gaseous WI, name: tungsten monoiodide by CCSD(T)//ωB97X-D3(BJ) (remark: not checked against measurements; includes a large, rough spin-orbit shift; a ground state's spin is unsure; probably a little low, as the bonds to iodine come out too short) -> anion VDE 1.79 eV
gaseous CuO2, name: copper dioxide by CCSD(T)//ωB97X-D3(BJ) (remark: not checked against measurements) -> anion VDE 3.54 eV
gaseous AcOEt, name: ethyl acetate by ωB97M-V//ωB97X-D3(BJ) (remark: not checked against measurements; spin-contaminated; not a one-electron transition, so may not be a spectrum's first strong band; the ion is at best metastable) -> E(neutral) − E(anion) at the optimised anion geometry (weakly bound fragments) 3.89 eV
gaseous CrO2(NH2)2, name: diamidodioxochromium by CCSD(T)//ωB97X-D3(BJ) (remark: not checked against measurements; a large triples correction) -> anion VDE 2.52 eV
gaseous benzotriazole by PBE0-D3(BJ)//ωB97X-D3(BJ) (remark: not checked against measurements; more diffuse functions might bind the anion more; the ion is at best metastable) -> anion VDE 0.11 eV
gaseous Ta(OEt)3, name: triethoxotantalum by ωB97M-V//ωB97X-D3(BJ) (remark: not checked against measurements; spin-contaminated; the ion is at best metastable) -> anion VDE 0.43 eV
gaseous 1,2,4,5-C6H2F4, name: 1,2,4,5-tetrafluorobenzene by PBE0-D3(BJ)//ωB97X-D3(BJ) (remark: not checked against measurements; the ion is at best metastable) -> anion VDE 0.37 eV
gaseous InMe2(dmp), name: (3-dimethylaminopropyl)dimethylindium (DADI) by r2SCAN-D4//ωB97X-D3(BJ) (remark: not checked against measurements; the ion is at best metastable) -> vertical detachment energy of the isomerized anion 1.14 eV